{"compound": "clean (110) surface of molybdenum", "system": "band of the umbrella of CH3 bonded to C (mixed with the antisymmetric deformation of CH3 bonded to C; the higher in wavenumber of 2 such; one mode per cell) at the reacting site before the step Et* + H* → C2H6 (earlier: C2H6 dissociates at a bond to H), 1.1 nm² cell", "method": "rev-vdW-DF2", "remark": "such values missed their lab check in r2SCAN+rVV10", "vibrational frequency in the harmonic approximation [cm-1]": 1526}
{"compound": "interstitial H in a non-crystalline In-Sn-Zn mixed oxide (In:Sn:Zn = 4:1:1 by moles of metal)", "system": "150-atom sample no. 1", "method": "HSE", "remark": "a learned potential made the glass; the activation energy is too high, to judge by measurements on In-Ga-Zn oxides", "percolation barrier for migration, referenced to the deepest site, charge +1 [eV]": 1.28}
{"compound": "zinc-blende-type Zn0.67Mg0.33O alloyed with Sc, with cation-site fractions of 4.17% Sc and 2.08% compensating vacancies", "system": "stress-free, one quasi-random Zn29Mg16Sc2O48 cell", "method": "LDA", "remark": "the same calculation in HSE06 missed its lab check", "theoretical band gap (counting any defect levels) [eV]": 1.33}
{"compound": "amorphous multicomponent oxide with In, Ga and Zn cations in a mole ratio of 1:3:2", "system": "O atom (bonded to 2 Ga and 1 Zn; 2.55 Å from the defect) (the higher in coupling of 2 such) at interstitial H (charge -1; as H on metal; nearest metals Ga at 1.8 Å, In at 2.1 Å, Ga at 2.5 Å, Zn at 2.6 Å and Ga at 2.6 Å)", "method": "r²SCAN", "remark": "such values missed their lab check; a learned potential made the glass; usually not the lowest form at this charge", "C_Q(¹⁷O) [MHz]": 5.83, "ηQ": 0.47}
{"compound": "a Ga vacancy near the interface of pseudomorphic Al0.25Ga0.75N on GaN(0001)", "system": "1.6 Å into the Al0.25Ga0.75N from interface 1, the Ga face, (0001), of GaN against Al0.25Ga0.75N, at a site bonded to 4 N", "method": "HSE", "remark": "one site in one model; this method missed its lab check", "14N isotropic hyperfine interaction at the main spin-bearing atom, charge state -1 [MHz]": 18.9}
{"compound": "the reaction Ru(Me-amd)2(CO)2* + H* → Ru(Me-amd)(CO)2* + HMe-amd* on Ru(0001)", "system": "HMe-amd: N,N'-dimethylacetamidine, Me-amd: N,N'-dimethylacetamidinate", "method": "RPBE//rev-vdW-DF2", "remark": "the saddle is only one stage's, and another may be higher; the barrier may be far too high, as the path may not begin at the reactant's lowest pose; DFT didn't follow the whole path", "activation energy relative to the separately adsorbed reactants [eV]": 1.24}
{"compound": "indium aluminum phosphide InAlP2", "space_group": "No. 115", "system": "substitutional Nb on the In site", "method": "DD-RSH-CAM", "dNN(Nb–P) at q = +2 [Å]": 2.40, "Δr(Nb) from the lattice site, q = +2 [Å]": 0.03, "dNN(Nb–P) at q = +1 [Å]": 2.44, "Δr(Nb) from the lattice site, q = +1 [Å]": 0.02, "dNN(Nb–P) at q = 0 [Å]": 2.46, "Δr(Nb) from the lattice site, q = 0 [Å]": 0.01}
{"compound": "reaction 1/2 [Cu(Me-amd)]2(g) + 1/4 O3(g) → Cu(s) + 3/4 HMe-amd(g) + 1/4 CH3NC(CH3)NCO(g) + 1/4 O2(g)", "system": "HMe-amd: N,N'-dimethylacetamidine, Me-amd: N,N'-dimethylacetamidinate", "method": "ωB97M(2) with measured sublimation enthalpies", "remark": "the same calculation in ωB97M-V missed its lab check", "enthalpy change of the reaction at 298 K [eV]": -0.90}